- NaLaCdBr₆ [P3̄1c]: r2SCAN+rVV10 NN Cd–Br separation 2.78 Å, NN La–Br separation 2.94 Å, NN Na–Br separation 2.96 Å
- K₃Ac₃SnS₈ [R3̄m]: r2SCAN+rVV10 NN Sn–S separation 2.64 Å, NN Ac–S separation 2.95 Å, NN K–S separation 3.22 Å
- RbCeAgS3 [Cmcm]: r2SCAN+rVV10 NN Ag–S separation 2.48 Å, NN Ce–S separation 2.76 Å, NN Rb–S separation 3.31 Å
- Li₃LaBi₂S₆ [C2/m]: r2SCAN NN Li–S separation 2.58 Å, NN Bi–S separation 2.80 Å, NN La–S separation 2.88 Å
- KTl2Np3S8 [R3m]: r2SCAN+rVV10 NN Np–S separation 2.65 Å, NN Tl–S separation 2.90 Å, NN K–S separation 3.01 Å
- YSc₂Ag₆ [C2/m]: r2SCAN closest Ag–Ag contact distance 2.90 Å, NN Sc–Ag separation 2.93 Å, NN Y–Ag separation 2.93 Å
- C₁₉H₁₆F₄O [P1̄]: r2SCAN+rVV10 NN C–H separation 1.08 Å, closest C–C contact distance 1.21 Å, NN C–F separation 1.33 Å, NN C–O separation 1.33 Å
- Na2Fe(HPO3)2 [Pnma]: r2SCAN+U NN H–P separation 1.40 Å, NN P–O separation 1.52 Å, NN Fe–O separation 2.11 Å, NN Na–O separation 2.26 Å